Relaxed structures from a DFT study of interstitial H in amorphous In-Sn oxide (In:Sn = 9:1)

They can include metastable forms and reference structures, such as a clean host or a free molecule. Learned potentials proposed many of the starting structures, and made any amorphous part.

A periodic cell (HIn54O93Sn6, charge +1), relaxed in HSE06:
154
Lattice="12.6427 0 0 0 12.6427 0 0 0 12.6427" pbc="T T T"
O 6.1 9.519 0.022
O 12.396 5.065 0.24
O 3.512 7.71 0.19
O 11.747 10.84 0.173
O 1.699 12.613 0.205
O 5.396 4.16 0.412
In 1.408 7.653 0.414
O 10.714 1.37 0.553
O 9.856 3.96 0.586
Sn 4.06 9.563 0.646
In 6.731 11.431 0.82
In 8.739 2.024 1.03
In 10.609 9.395 1.027
Sn 10.585 5.814 1.118
O 8.699 8.679 1.118
O 2.043 9.631 1.093
In 1.856 1.944 1.18
O 11.56 7.603 1.214
O 8.435 12.539 1.162
O 3.974 1.335 1.271
O 5.927 6.819 1.264
O 4.572 11.384 1.385
O 2.668 3.882 1.533
In 0.728 11.238 1.549
In 7.12 5.001 1.557
O 0.015 2.881 1.832
In 4.609 3.223 2.13
O 8.86 5.952 2.218
O 1.461 6.858 2.248
O 7.351 3.034 2.329
In 0.937 4.79 2.386
O 4.225 8.928 2.84
O 10.061 10.364 2.808
O 7.161 10.674 2.839
In 3.617 0.051 2.929
O 0.107 9.54 2.892
O 12.212 12.308 2.878
O 9.591 1.514 3.031
O 11.57 5.521 2.961
In 11.675 1.599 3.097
O 1.928 1.324 3.209
In 5.166 7.052 3.199
O 5.519 4.958 3.319
In 8.557 8.936 3.284
In 2.151 8.978 3.343
In 8.827 12.079 3.255
In 12.136 7.576 3.453
O 2.281 11.081 3.612
O 4.495 2.047 3.905
O 7.187 0.615 4.026
O 10.1 7.691 4.039
O 6.697 8.191 4.002
In 5.605 10.153 4.089
Sn 8.102 2.364 4.163
In 9.573 5.777 4.214
O 1.651 4.398 4.343
In 11.722 10.865 4.315
O 9.422 3.809 4.528
In 2.665 2.648 4.741
O 1.37 7.501 4.68
O 4.554 11.919 4.714
O 10.036 11.891 4.998
O 11.887 2.272 5.063
O 4.442 6.785 5.277
In 5.629 1.002 5.427
O 11.877 9.012 5.38
In 5.777 4.884 5.463
In 2.529 5.836 5.524
O 7.765 6.014 5.549
O 8.592 9.515 5.473
O 6.721 2.937 5.604
In 2.514 11.452 5.707
O 9.04 1.724 5.994
O 2.209 1.15 6.112
O 3.791 4.16 6.129
In 7.305 8.084 6.096
O 5.685 9.665 6.142
O 0.387 11.608 6.123
Sn 10.46 3.206 6.172
O 2.72 9.331 6.204
O 10.707 5.278 6.353
In 0.183 1.16 6.551
In 0.896 8.445 6.574
In 10.243 9.047 6.634
In 9.168 12.394 6.801
O 6.959 12.641 6.895
In 4.332 8.227 7.109
O 1.269 6.377 7.175
O 4.7 1.659 7.254
In 8.659 5.533 7.412
O 11.087 0.516 7.559
In 7.538 2.223 7.647
O 6.33 4.769 7.574
In 5.647 11.154 7.647
O 3.533 11.613 7.603
O 11.935 3.115 7.651
O 9.184 7.604 7.696
O 9.185 3.569 7.816
In 12.263 5.25 7.816
O 6.331 7.633 7.837
O 12.125 9.309 7.915
O 9.844 10.736 7.954
In 4.659 3.563 8.073
In 2.989 0.886 8.21
In 12.173 11.473 8.178
O 4.021 6.469 8.325
H 1.932 3.417 8.464
O 0.92 0.578 8.551
O 4.571 9.555 8.803
O 8.827 0.965 8.867
O 2.708 3.012 8.872
Sn 5.997 6.161 9.143
O 1.805 8.501 9.086
In 10.71 1.936 9.173
O 11.52 6.753 9.164
O 6.338 2.07 9.38
O 6.835 11.059 9.412
O 8.109 5.721 9.498
In 2.32 6.515 9.458
O 0.906 4.906 9.582
In 2.809 10.445 9.558
Sn 12.514 8.805 9.825
In 8.915 10.33 9.758
In 9.502 7.359 9.857
O 0.632 10.755 9.932
O 5.133 4.538 10.001
O 2.929 12.541 10.195
In 7.37 0.43 10.319
O 10.626 9.129 10.413
O 11.516 0.481 10.52
In 5.797 9.442 10.49
O 10.802 3.585 10.555
O 7.925 8.652 10.586
In 0.924 0.318 10.78
O 5.625 7.268 10.812
In 12.087 5.67 10.914
In 2.46 3.617 10.972
In 8.913 4.429 11.25
O 0.515 7.539 11.248
O 8.784 11.735 11.213
O 3.925 2.218 11.332
In 5.834 2.982 11.279
O 2.834 5.589 11.318
O 3.922 10.333 11.396
O 10.157 6.238 11.65
O 0.981 2.371 11.734
O 7.869 2.566 11.734
O 6.039 0.079 11.899
In 3.961 0.156 12.075
O 7.537 5.638 12.23
In 10.461 12.312 12.168
In 4.649 6.044 12.282
In 11.711 3.016 12.5
In 7.388 7.723 12.524

A periodic cell (HIn54O93Sn6, charge +1), relaxed in r2SCAN:
154
Lattice="12.6427 0 0 0 12.6427 0 0 0 12.6427" pbc="T T T"
O 6.101 9.516 0.015
O 3.499 7.664 0.211
O 11.792 10.845 0.158
O 1.75 12.64 0.228
O 12.415 5.119 0.261
O 10.719 1.409 0.428
O 5.428 4.147 0.439
In 1.384 7.657 0.462
O 9.852 4.003 0.597
Sn 4.058 9.535 0.65
In 6.762 11.42 0.812
In 10.618 9.38 0.932
In 8.777 2.036 1.017
In 1.922 2.03 1.119
Sn 10.581 5.85 1.129
O 8.719 8.648 1.074
O 2.054 9.623 1.108
O 8.522 12.511 1.136
O 5.914 6.815 1.248
O 11.621 7.62 1.193
O 4.013 1.361 1.302
O 4.569 11.386 1.356
In 7.142 5.016 1.56
In 0.786 11.245 1.561
O 2.72 3.929 1.655
O 0.031 2.91 1.803
In 4.671 3.228 2.178
O 7.369 3.03 2.315
O 8.859 6.02 2.252
O 1.472 6.866 2.317
In 0.937 4.798 2.416
O 10.073 10.325 2.755
O 7.205 10.655 2.81
O 12.139 12.286 2.784
In 3.617 0.071 2.907
O 4.246 8.946 2.855
O 0.158 9.518 2.922
O 9.677 1.517 3.005
O 11.559 5.533 2.976
In 11.814 1.602 3.15
O 1.849 1.341 3.177
In 5.168 7.053 3.186
In 8.873 12.08 3.236
O 5.573 4.964 3.32
In 8.581 8.892 3.251
In 12.187 7.564 3.486
In 2.196 9.006 3.459
O 2.283 11.14 3.565
O 4.451 2.014 3.917
O 7.212 0.61 3.965
O 6.734 8.166 4.008
Sn 8.16 2.36 4.132
O 10.153 7.721 4.101
In 5.661 10.145 4.088
In 9.615 5.789 4.244
In 11.672 10.815 4.205
O 1.513 4.378 4.416
O 9.501 3.804 4.502
In 2.601 2.64 4.731
O 4.596 11.909 4.694
O 1.371 7.489 4.751
O 10.058 11.871 4.998
O 11.955 2.224 5.132
O 4.449 6.804 5.272
In 5.657 1.02 5.383
O 6.762 2.958 5.53
In 5.823 4.884 5.457
In 2.518 5.817 5.513
O 11.946 9.052 5.457
O 8.616 9.559 5.472
O 7.803 6.006 5.576
In 2.632 11.523 5.675
O 0.431 11.636 5.884
O 9.036 1.711 5.957
O 3.804 4.168 6
O 2.236 1.105 6.13
In 7.364 8.091 6.124
O 2.745 9.382 6.081
O 5.718 9.649 6.145
Sn 10.465 3.158 6.177
O 10.717 5.25 6.41
H 0.147 10.95 6.51
In 0.224 1.188 6.729
In 0.955 8.444 6.677
In 10.274 9.132 6.664
In 9.129 12.408 6.78
O 6.955 12.618 6.859
In 4.349 8.195 7.064
O 4.853 1.747 7.221
O 1.303 6.35 7.216
In 8.708 5.51 7.429
O 11.047 0.534 7.565
O 6.324 4.694 7.597
In 5.643 11.152 7.643
O 3.557 11.671 7.616
In 7.356 2.239 7.667
O 11.91 3.074 7.695
O 9.2 7.641 7.684
O 9.144 3.501 7.84
In 12.316 5.192 7.839
O 6.336 7.606 7.843
O 12.167 9.633 7.94
In 4.479 3.702 8.023
O 9.765 10.783 8.022
In 3.079 0.971 8.26
O 4.026 6.384 8.291
O 0.934 0.412 8.592
O 2.708 2.972 8.745
O 8.752 0.949 8.844
O 4.508 9.517 8.758
In 11.826 11.641 8.756
O 1.763 8.506 8.906
O 11.577 6.878 9.133
In 10.56 2.011 9.165
Sn 6.022 6.133 9.164
In 2.31 6.52 9.443
O 6.756 11.052 9.448
O 6.26 1.995 9.472
O 8.144 5.721 9.492
In 2.784 10.496 9.533
O 0.841 4.92 9.618
In 9.525 7.387 9.847
Sn 12.522 8.831 9.807
In 8.796 10.308 9.777
O 5.155 4.564 10.085
O 0.69 10.722 10.161
O 2.979 12.56 10.215
O 11.459 0.328 10.436
In 7.365 0.447 10.373
O 10.625 9.201 10.426
O 10.777 3.608 10.546
In 5.719 9.408 10.476
O 7.89 8.602 10.561
In 2.385 3.57 10.709
In 0.961 0.324 10.846
O 5.594 7.264 10.817
In 12.11 5.76 10.938
In 8.897 4.428 11.241
O 0.618 7.58 11.211
In 5.774 2.938 11.32
O 2.786 5.539 11.279
O 8.729 11.696 11.251
O 3.899 10.284 11.378
O 3.82 2.247 11.46
O 10.171 6.279 11.638
O 0.941 2.362 11.693
O 7.881 2.546 11.73
O 6.052 0.131 11.974
In 3.969 0.147 12.114
O 7.548 5.641 12.223
In 10.405 12.268 12.24
In 4.598 5.97 12.253
In 11.725 3.08 12.494
In 7.347 7.716 12.504

A periodic cell (HIn54O93Sn6, charge +1), relaxed in HSE06:
154
Lattice="12.6427 0 0 0 12.6427 0 0 0 12.6427" pbc="T T T"
O 6.094 9.517 0.021
O 3.507 7.67 0.239
O 11.743 10.831 0.186
O 1.715 12.638 0.234
O 12.4 5.088 0.25
O 10.681 1.406 0.386
O 5.412 4.164 0.436
In 1.408 7.672 0.459
O 9.862 3.993 0.583
Sn 4.059 9.545 0.647
In 6.744 11.417 0.828
In 8.767 2.033 1.013
In 10.6 9.366 0.983
In 1.886 1.999 1.145
Sn 10.58 5.823 1.129
O 8.697 8.663 1.109
O 2.057 9.632 1.125
O 8.486 12.518 1.143
O 11.578 7.599 1.194
O 3.986 1.356 1.304
O 5.918 6.814 1.253
O 4.558 11.387 1.353
In 0.749 11.238 1.542
O 2.68 3.904 1.616
In 7.131 5.01 1.551
O 0.008 2.874 1.809
In 4.62 3.246 2.156
O 8.862 5.979 2.239
O 7.411 3.049 2.324
O 1.432 6.844 2.284
In 0.922 4.776 2.4
O 10.056 10.344 2.771
O 7.186 10.671 2.833
O 12.169 12.288 2.818
In 3.609 0.072 2.917
O 4.242 8.945 2.861
O 0.139 9.521 2.912
O 9.679 1.515 3.005
O 11.562 5.513 2.962
O 1.875 1.343 3.196
In 11.796 1.594 3.179
In 5.18 7.061 3.19
In 8.854 12.093 3.237
O 5.554 4.97 3.316
In 8.581 8.911 3.284
In 12.194 7.547 3.446
In 2.186 9.03 3.432
O 2.305 11.13 3.604
O 4.459 2.04 3.905
O 7.224 0.637 3.979
O 10.169 7.702 4.04
O 6.729 8.179 4.011
Sn 8.176 2.373 4.137
In 5.643 10.149 4.092
In 9.602 5.79 4.223
In 11.656 10.811 4.212
O 1.565 4.383 4.378
O 9.506 3.815 4.523
In 2.619 2.641 4.745
O 1.381 7.524 4.717
O 4.601 11.929 4.689
O 10.032 11.855 4.997
O 11.945 2.225 5.149
O 4.44 6.81 5.263
In 5.665 1.035 5.377
In 5.813 4.876 5.446
O 6.778 2.962 5.535
In 2.52 5.832 5.491
O 11.921 9.063 5.472
O 8.632 9.502 5.479
O 7.811 6.013 5.574
In 2.638 11.517 5.694
O 0.441 11.632 5.891
O 9.058 1.715 5.959
O 3.799 4.181 6.006
O 2.222 1.12 6.138
In 7.346 8.081 6.118
O 5.71 9.662 6.143
Sn 10.465 3.172 6.192
O 2.73 9.385 6.152
O 10.725 5.244 6.436
H 0.154 10.943 6.504
In 0.22 1.188 6.735
In 0.939 8.44 6.657
In 10.27 9.13 6.697
In 9.147 12.416 6.785
O 6.965 12.625 6.862
In 4.345 8.214 7.072
O 4.844 1.744 7.208
O 1.281 6.351 7.17
In 8.71 5.519 7.424
O 11.066 0.514 7.58
O 6.3 4.728 7.571
In 5.651 11.159 7.642
O 3.577 11.691 7.616
In 7.386 2.224 7.661
O 11.898 3.073 7.705
O 9.216 7.633 7.705
O 9.126 3.513 7.819
O 6.335 7.624 7.839
In 12.316 5.198 7.852
O 12.182 9.632 7.946
In 4.497 3.686 8.007
O 9.761 10.783 8.023
In 3.076 0.973 8.258
O 4.027 6.423 8.287
O 0.948 0.418 8.596
O 8.767 0.954 8.846
O 2.747 2.966 8.775
O 4.511 9.538 8.763
In 11.855 11.629 8.757
O 1.753 8.473 8.937
Sn 6.019 6.142 9.142
O 11.591 6.873 9.148
In 10.571 1.994 9.169
In 2.324 6.506 9.427
O 6.766 11.035 9.438
O 6.295 1.993 9.46
O 8.134 5.726 9.481
O 0.849 4.94 9.619
In 2.789 10.483 9.552
Sn 12.526 8.817 9.803
In 8.804 10.298 9.778
In 9.526 7.378 9.855
O 5.174 4.565 10.044
O 0.702 10.705 10.151
O 2.983 12.549 10.234
O 11.491 0.31 10.432
In 7.353 0.425 10.353
O 10.629 9.192 10.386
O 10.757 3.569 10.548
In 5.723 9.401 10.476
O 7.904 8.606 10.584
In 2.411 3.568 10.728
In 0.977 0.333 10.84
O 5.598 7.26 10.801
In 12.127 5.778 10.951
In 8.904 4.433 11.25
O 8.751 11.716 11.216
In 5.795 2.975 11.289
O 2.82 5.539 11.255
O 0.582 7.602 11.253
O 3.867 2.256 11.444
O 3.896 10.233 11.373
O 10.18 6.258 11.623
O 0.956 2.364 11.692
O 7.856 2.583 11.749
O 6.05 0.078 11.95
In 3.983 0.191 12.112
O 7.564 5.657 12.233
In 4.61 5.998 12.249
In 10.411 12.265 12.212
In 11.719 3.062 12.484
In 7.356 7.724 12.525

A periodic cell (HIn54O93Sn6, charge +1), relaxed in r2SCAN:
154
Lattice="12.6427 0 0 0 12.6427 0 0 0 12.6427" pbc="T T T"
O 6.104 9.522 0.015
O 1.715 0.001 0.21
O 3.5 7.696 0.156
O 11.802 10.845 0.178
O 12.417 5.113 0.265
O 10.727 1.374 0.42
O 5.417 4.144 0.429
In 1.387 7.658 0.453
O 9.857 3.983 0.611
Sn 4.06 9.552 0.643
In 6.75 11.433 0.836
In 8.773 2.006 1.007
In 10.653 9.399 1.031
In 1.91 2.024 1.104
Sn 10.582 5.845 1.132
O 8.736 8.669 1.099
O 2.046 9.633 1.1
O 5.908 6.817 1.243
O 11.62 7.609 1.214
O 8.516 12.498 1.158
O 3.991 1.343 1.296
O 4.57 11.382 1.38
In 7.125 5.002 1.543
In 0.776 11.269 1.593
O 2.709 3.92 1.652
O 0.022 2.918 1.796
In 4.663 3.214 2.162
O 8.845 5.992 2.229
O 7.356 3.015 2.299
O 1.507 6.873 2.304
In 0.935 4.814 2.405
O 4.251 8.935 2.839
O 10.088 10.329 2.838
O 7.197 10.653 2.835
In 3.594 0.067 2.921
O 0.119 9.523 2.914
O 12.142 12.292 2.858
O 9.665 1.52 3.005
O 11.559 5.538 2.986
In 11.784 1.617 3.118
O 1.83 1.352 3.172
In 5.172 7.046 3.188
O 5.571 4.955 3.31
In 8.567 8.911 3.272
In 8.893 12.073 3.263
In 2.177 8.977 3.362
In 12.146 7.577 3.534
O 2.266 11.115 3.542
O 4.441 2.013 3.907
O 7.2 0.595 3.969
O 6.733 8.155 4.022
Sn 8.127 2.355 4.119
O 10.086 7.684 4.091
In 5.642 10.139 4.098
In 9.576 5.756 4.218
In 11.746 10.824 4.329
O 1.506 4.41 4.409
O 9.494 3.78 4.514
In 2.596 2.671 4.712
O 1.381 7.539 4.73
O 4.564 11.893 4.704
O 10.088 11.907 5.034
O 11.966 2.263 5.143
O 4.464 6.793 5.272
In 5.625 1.01 5.383
O 11.887 8.941 5.428
O 6.735 2.955 5.516
In 5.808 4.879 5.455
In 2.501 5.868 5.498
O 8.61 9.572 5.514
O 7.798 5.975 5.588
In 2.585 11.458 5.682
O 8.986 1.706 5.944
O 3.775 4.194 5.99
O 0.438 11.479 6
O 2.268 1.096 6.069
In 7.369 8.074 6.128
O 2.797 9.353 6.141
Sn 10.453 3.1 6.182
O 5.725 9.63 6.152
In 0.216 0.87 6.421
O 10.732 5.179 6.42
In 0.939 8.575 6.651
In 10.266 9.114 6.69
In 9.093 12.412 6.787
O 6.915 12.62 6.856
In 4.362 8.169 7.079
O 4.836 1.789 7.225
O 1.316 6.466 7.202
In 8.711 5.471 7.433
O 11.033 0.677 7.502
O 6.342 4.64 7.61
In 5.628 11.136 7.639
O 3.549 11.675 7.626
In 7.304 2.244 7.667
O 9.196 7.601 7.69
In 12.299 5.396 7.822
O 6.337 7.561 7.838
O 12.02 3.23 7.871
O 9.22 3.451 7.853
In 4.417 3.75 8.013
O 12.102 9.498 7.964
O 9.82 10.821 8.018
H 0.244 2.856 8.12
In 3.034 0.991 8.209
O 4.027 6.335 8.294
O 0.884 0.553 8.5
In 11.936 11.631 8.511
O 2.642 2.995 8.729
O 8.706 0.912 8.818
O 4.529 9.506 8.77
O 1.781 8.55 8.988
In 10.504 1.938 9.219
Sn 6.034 6.103 9.176
O 11.535 6.885 9.173
O 6.783 11.035 9.427
O 6.251 1.973 9.485
O 8.148 5.685 9.492
In 2.329 6.565 9.468
In 2.8 10.505 9.52
O 0.848 4.984 9.594
Sn 12.508 8.864 9.845
In 8.847 10.319 9.781
In 9.503 7.377 9.87
O 5.138 4.544 10.086
O 0.669 10.778 10.061
O 2.926 12.585 10.182
O 11.441 0.27 10.354
In 7.325 0.403 10.358
O 10.607 9.187 10.466
In 5.743 9.409 10.48
O 10.747 3.554 10.56
O 7.893 8.614 10.567
In 2.384 3.585 10.712
In 0.918 0.327 10.799
O 5.595 7.258 10.803
In 12.114 5.759 10.947
O 0.58 7.594 11.232
In 5.761 2.915 11.323
In 8.891 4.414 11.261
O 2.781 5.55 11.294
O 8.715 11.701 11.259
O 3.915 10.353 11.382
O 3.799 2.245 11.459
O 10.168 6.252 11.647
O 0.92 2.368 11.662
O 7.87 2.545 11.74
O 6.027 0.132 11.979
In 3.936 0.132 12.092
O 7.54 5.654 12.214
In 4.605 5.983 12.25
In 10.43 12.245 12.187
In 11.713 3.069 12.492
In 7.369 7.732 12.531

A periodic cell (HIn54O93Sn6, charge +1), relaxed in HSE06:
154
Lattice="12.6427 0 0 0 12.6427 0 0 0 12.6427" pbc="T T T"
O 6.098 9.52 0.02
O 1.686 -0.001 0.216
O 3.507 7.704 0.184
O 11.759 10.835 0.207
O 12.401 5.085 0.257
O 10.688 1.373 0.383
O 5.401 4.161 0.427
In 1.411 7.683 0.455
O 9.867 3.977 0.598
Sn 4.064 9.562 0.64
In 6.731 11.429 0.85
In 8.761 2.006 1.005
In 1.875 1.995 1.13
Sn 10.581 5.819 1.135
O 8.711 8.688 1.129
In 10.631 9.386 1.066
O 2.053 9.645 1.112
O 5.912 6.816 1.249
O 11.57 7.593 1.221
O 8.468 12.514 1.17
O 3.965 1.341 1.294
O 4.566 11.382 1.382
In 7.114 4.995 1.535
O 2.669 3.899 1.612
In 0.747 11.263 1.584
O 0 2.886 1.802
In 4.61 3.232 2.14
O 8.845 5.954 2.216
O 7.397 3.036 2.313
O 1.459 6.862 2.277
In 0.923 4.798 2.393
O 4.246 8.931 2.846
O 10.073 10.35 2.844
In 3.59 0.071 2.926
O 0.109 9.529 2.905
O 7.181 10.666 2.858
O 12.171 12.302 2.884
O 9.666 1.521 3.008
O 11.563 5.521 2.975
In 11.764 1.614 3.145
O 1.858 1.356 3.19
In 5.186 7.054 3.193
O 5.551 4.961 3.309
In 8.568 8.933 3.303
In 2.171 8.998 3.347
In 8.872 12.087 3.261
In 12.152 7.567 3.496
O 2.287 11.107 3.565
O 4.452 2.039 3.895
O 7.212 0.623 3.984
O 10.099 7.669 4.029
O 6.73 8.168 4.025
Sn 8.144 2.368 4.127
In 5.624 10.143 4.099
In 9.558 5.762 4.196
In 11.73 10.822 4.329
O 1.561 4.415 4.375
O 9.497 3.795 4.535
In 2.617 2.671 4.728
O 1.391 7.56 4.698
O 4.568 11.912 4.697
O 10.062 11.89 5.029
O 11.952 2.256 5.166
O 4.456 6.796 5.266
In 5.634 1.022 5.376
In 5.798 4.871 5.448
O 11.863 8.943 5.425
O 6.753 2.956 5.53
In 2.506 5.876 5.487
O 8.627 9.517 5.522
O 7.807 5.982 5.587
In 2.586 11.454 5.693
O 9.015 1.71 5.947
O 3.776 4.2 6.005
O 0.442 11.486 5.976
O 2.253 1.109 6.075
In 7.353 8.065 6.121
O 5.715 9.646 6.148
Sn 10.454 3.123 6.194
O 2.776 9.357 6.195
In 0.213 0.858 6.422
O 10.741 5.176 6.454
In 0.92 8.565 6.616
In 10.269 9.104 6.717
In 9.114 12.414 6.79
O 6.929 12.622 6.856
In 4.359 8.19 7.086
O 4.825 1.768 7.212
O 1.294 6.468 7.164
In 8.709 5.477 7.432
O 11.051 0.649 7.522
O 6.318 4.68 7.583
In 5.631 11.145 7.637
O 3.559 11.686 7.623
In 7.345 2.221 7.655
O 9.217 7.589 7.71
O 9.2 3.458 7.837
In 12.303 5.403 7.843
O 6.339 7.583 7.833
O 12.003 3.234 7.883
In 4.45 3.711 8.005
O 12.129 9.495 7.958
O 9.823 10.812 8.018
H 0.216 2.843 8.12
In 3.023 0.987 8.202
O 4.03 6.385 8.288
O 0.894 0.543 8.498
In 11.953 11.617 8.521
O 8.72 0.903 8.818
O 2.683 2.986 8.757
O 4.536 9.529 8.774
O 1.785 8.521 9.045
Sn 6.026 6.116 9.15
In 10.508 1.913 9.224
O 11.555 6.888 9.188
O 6.792 11.022 9.418
O 6.297 1.981 9.468
O 8.136 5.693 9.483
In 2.351 6.55 9.459
In 2.803 10.49 9.538
O 0.855 5.006 9.604
Sn 12.515 8.851 9.837
In 8.852 10.311 9.782
In 9.505 7.37 9.875
O 5.154 4.544 10.04
O 0.676 10.764 10.053
O 2.928 12.571 10.197
In 7.311 0.38 10.338
O 11.473 0.26 10.354
O 10.612 9.182 10.423
In 5.747 9.404 10.482
O 10.718 3.504 10.563
O 7.905 8.618 10.589
In 2.41 3.577 10.73
In 0.934 0.33 10.793
O 5.594 7.254 10.786
In 12.136 5.788 10.967
O 8.741 11.723 11.226
In 5.783 2.953 11.291
In 8.897 4.42 11.268
O 2.817 5.545 11.275
O 0.535 7.627 11.285
O 3.85 2.248 11.435
O 3.915 10.315 11.379
O 10.177 6.233 11.631
O 0.934 2.368 11.663
O 7.842 2.587 11.765
O 6.023 0.076 11.952
In 3.948 0.169 12.087
O 7.554 5.67 12.224
In 4.617 6.011 12.25
In 10.445 12.244 12.16
In 11.707 3.053 12.481
In 7.376 7.739 12.552

A periodic cell (HIn54O93Sn6, charge -1), relaxed in r2SCAN:
154
Lattice="12.6427 0 0 0 12.6427 0 0 0 12.6427" pbc="T T T"
O 6.061 9.506 0.002
O 1.757 0.003 0.225
O 11.804 10.847 0.188
O 12.387 5.097 0.276
O 3.45 7.631 0.264
O 5.416 4.147 0.413
In 1.321 7.696 0.526
O 10.748 1.393 0.623
O 9.834 3.977 0.619
Sn 4.004 9.525 0.623
In 6.743 11.397 0.82
In 10.578 9.403 0.91
In 8.75 2.011 1.045
O 2.01 9.659 1.023
In 1.932 2.035 1.114
Sn 10.57 5.842 1.13
O 8.685 8.654 1.061
O 5.896 6.815 1.22
O 11.587 7.643 1.241
O 8.498 12.498 1.15
O 4.041 1.36 1.285
O 4.532 11.373 1.321
In 7.134 5.023 1.55
In 0.792 11.253 1.604
O 2.735 3.926 1.699
O 0.041 2.919 1.811
In 4.704 3.21 2.162
O 7.325 3.025 2.315
O 8.845 6.033 2.251
In 0.917 4.797 2.418
O 1.436 6.851 2.357
O 10.103 10.297 2.776
O 7.196 10.637 2.791
O 12.144 12.302 2.822
In 3.629 0.07 2.895
O 4.192 8.96 2.852
O 9.622 1.485 3.035
O 11.532 5.532 2.978
O 0.222 9.542 2.998
In 11.737 1.618 3.097
In 5.114 7.063 3.146
O 1.885 1.344 3.156
In 8.587 8.862 3.241
O 5.554 4.982 3.281
In 8.877 12.029 3.262
In 12.172 7.599 3.5
O 2.269 11.183 3.577
In 2.215 9.052 3.655
O 4.479 2.026 3.914
O 7.183 0.574 3.97
O 6.693 8.148 3.954
Sn 8.121 2.323 4.143
In 5.655 10.142 4.07
In 9.626 5.763 4.238
O 10.156 7.698 4.154
In 11.79 10.905 4.345
O 1.474 4.386 4.425
O 9.454 3.784 4.482
O 4.6 11.908 4.64
In 2.619 2.681 4.668
O 1.303 7.473 4.814
O 10.047 11.83 5.022
O 11.897 2.267 5.088
O 4.407 6.834 5.244
In 5.629 0.999 5.41
In 5.828 4.883 5.402
O 8.559 9.505 5.364
O 6.759 2.967 5.505
In 2.472 5.835 5.52
O 7.774 6.002 5.515
O 11.944 9.086 5.481
In 2.577 11.59 5.725
O 3.803 4.215 5.94
O 9.049 1.665 5.956
O 2.741 9.368 5.965
O 0.44 11.765 5.98
O 2.292 1.238 6.14
In 7.324 8.064 6.086
O 5.729 9.641 6.119
Sn 10.403 3.158 6.177
O 10.691 5.229 6.385
In 0.245 1.281 6.649
In 10.204 9.074 6.585
In 0.925 8.49 6.745
O 6.991 0.017 6.861
In 9.21 12.396 6.851
In 4.341 8.21 7.029
O 4.975 1.908 7.246
O 1.266 6.331 7.246
In 8.632 5.488 7.402
O 3.826 11.892 7.428
O 11.169 0.364 7.643
O 6.321 4.792 7.553
O 9.147 7.573 7.636
In 5.752 11.139 7.631
In 7.317 2.181 7.682
O 11.844 3.043 7.69
O 9.051 3.503 7.785
O 6.31 7.65 7.848
In 12.25 5.182 7.857
O 9.488 10.601 7.877
H 1.738 10.697 7.89
In 4.451 3.85 7.974
O 11.999 9.379 8.018
In 12.543 11.461 8.114
In 3.172 1.041 8.258
O 4.008 6.363 8.265
O 1.023 0.644 8.598
O 2.744 3.041 8.728
O 4.487 9.558 8.696
O 8.804 0.94 8.849
O 1.688 8.436 8.999
In 10.683 1.864 9.202
Sn 6.026 6.165 9.166
O 11.472 6.756 9.171
In 2.267 6.473 9.406
O 6.297 1.933 9.529
O 8.113 5.707 9.502
In 2.737 10.472 9.491
O 6.777 11.054 9.479
O 0.806 4.881 9.627
In 9.484 7.354 9.83
In 8.867 10.307 9.778
Sn 12.455 8.867 9.924
O 5.19 4.567 10.056
O 0.581 10.763 10.159
O 2.986 12.529 10.186
In 7.418 0.421 10.408
In 5.703 9.427 10.443
O 7.861 8.603 10.538
O 11.527 0.57 10.641
O 10.764 3.585 10.553
O 10.557 9.113 10.559
In 2.376 3.558 10.698
In 0.947 0.317 10.814
O 5.554 7.28 10.808
In 12.069 5.721 10.953
O 2.794 5.526 11.239
In 5.776 2.938 11.301
In 8.896 4.404 11.253
O 0.51 7.572 11.292
O 3.859 10.216 11.327
O 8.809 11.698 11.256
O 3.826 2.232 11.426
O 0.975 2.393 11.739
O 10.133 6.258 11.684
O 7.882 2.523 11.76
O 6.048 0.08 11.968
In 3.959 0.142 12.093
O 7.527 5.631 12.21
In 4.573 5.976 12.248
In 10.477 12.318 12.247
In 11.708 3.025 12.484
In 7.328 7.718 12.475
